DFT results

Q: What does scalar-relativistic MP2 give for an isolated pair of neutral Ga and Cs atoms (lowest electronic state found, head-on collision, by centre-of-mass energy) (remark: not checked against measurements)?
A: The r_min at 1000 eV is 0.659 Å and the r_min at 3000 eV is 0.4668 Å.

Q: What does scalar-relativistic MP2 give for an isolated neutral C–Al atom pair (b = 0 trajectory on the lowest electronic state found, as a function of relative translational energy) (remark: not checked against measurements)?
A: The r_min at 1 eV is 1.429 Å, the r_min at 3 eV is 1.352 Å, the r_min at 10 eV is 1.181 Å, the r_min at 30 eV is 0.939 Å, the r_min at 100 eV is 0.656 Å and the r_min at 300 eV is 0.4577 Å.

Q: What does scalar-relativistic ωB97M-V give for an isolated neutral Nb–Te atom pair (b = 0 trajectory on the lowest electronic state found, as a function of relative translational energy) (remark: not checked against measurements)?
A: The r_min at 1 eV is 1.974 Å, the r_min at 3 eV is 1.905 Å, the r_min at 10 eV is 1.752 Å, the r_min at 30 eV is 1.535 Å, the r_min at 100 eV is 1.236 Å and the r_min at 300 eV is 0.959 Å.

Q: What does scalar-relativistic PBE0 give for an isolated neutral Tc–W atom pair (b = 0 trajectory on the lowest electronic state found, as a function of relative translational energy) (remark: not checked against measurements; lacks spin-orbit coupling, which matters here)?
A: The r_min at 1 eV is 1.660 Å, the r_min at 3 eV is 1.612 Å, the r_min at 10 eV is 1.504 Å, the r_min at 30 eV is 1.354 Å and the r_min at 100 eV is 1.145 Å.

Q: What does scalar-relativistic ωB97M-V give for an isolated pair of neutral Al and Se atoms (lowest electronic state found, head-on collision, by centre-of-mass energy) (remark: not checked against measurements)?
A: The r_min at 1 eV is 1.660 Å, the r_min at 3 eV is 1.594 Å, the r_min at 10 eV is 1.445 Å, the r_min at 30 eV is 1.226 Å, the r_min at 100 eV is 0.931 Å and the r_min at 300 eV is 0.700 Å.

Q: What does scalar-relativistic CCSD(T) give for an isolated neutral Nb–Bi atom pair (b = 0 trajectory on the lowest electronic state found, as a function of relative translational energy) (remark: not checked against measurements)?
A: The r_min at 1000 eV is 0.747 Å and the r_min at 3000 eV is 0.544 Å.

Task: estimate the scalar-relativistic ωB97M-V result for an isolated neutral Ti–I atom pair (b = 0 trajectory on the lowest electronic state found, as a function of relative translational energy) (remark: not checked against measurements).
Answer: r_min at 1000 eV 0.613 Å and r_min at 3000 eV 0.4279 Å

Task: estimate the scalar-relativistic Hartree-Fock result for an isolated pair of neutral Ru and W atoms (lowest electronic state found, head-on collision, by centre-of-mass energy) (remark: not checked against measurements; lacks spin-orbit coupling, which matters here).
Answer: r_min at 3 eV 1.943 Å, r_min at 10 eV 1.631 Å, r_min at 30 eV 1.403 Å and r_min at 100 eV 1.162 Å

Task: estimate the scalar-relativistic LDA result for an isolated neutral Li–V atom pair (b = 0 trajectory on the lowest electronic state found, as a function of relative translational energy) (remark: not checked against measurements).
Answer: r_min at 1 eV 1.597 Å, r_min at 3 eV 1.388 Å, r_min at 10 eV 1.095 Å, r_min at 30 eV 0.865 Å, r_min at 100 eV 0.616 Å and r_min at 300 eV 0.4162 Å

Q: What does scalar-relativistic Hartree-Fock give for an isolated neutral Mg–Zr atom pair (b = 0 trajectory on the lowest electronic state found, as a function of relative translational energy) (remark: not checked against measurements)?
A: The r_min at 1000 eV is 0.4989 Å and the r_min at 3000 eV is 0.3256 Å.

Q: What does scalar-relativistic Hartree-Fock give for an isolated neutral Al–Ta atom pair (b = 0 trajectory on the lowest electronic state found, as a function of relative translational energy) (remark: not checked against measurements; lacks spin-orbit coupling, which matters here)?
A: The r_min at 1 eV is 2.064 Å, the r_min at 3 eV is 1.904 Å, the r_min at 10 eV is 1.635 Å, the r_min at 30 eV is 1.335 Å and the r_min at 100 eV is 1.041 Å.

Q: What does scalar-relativistic MP2 give for an isolated neutral O–Bi atom pair (b = 0 trajectory on the lowest electronic state found, as a function of relative translational energy) (remark: not checked against measurements)?
A: The r_min at 300 eV is 0.731 Å, the r_min at 1000 eV is 0.511 Å and the r_min at 3000 eV is 0.343 Å.